Calculated properties

1. dangling bond of O3≡Si• type near the Si(001)/SiO2 interface, 3.1 Å into the amorphous SiO2 from interface 1, total charge 0, reaction: Si• + H2O → Si-OH + H: RPBE (remark: one path at one site in one model; the bonds that change differ from those named; the released atom ends up bonded, not free; not checked against measurements) apparent activation energy relative to the separated neutral dangling bond and gas-phase H2O 0.37 eV, final-state energy relative to the isolated neutral dangling bond and gas-phase H2O -1.15 eV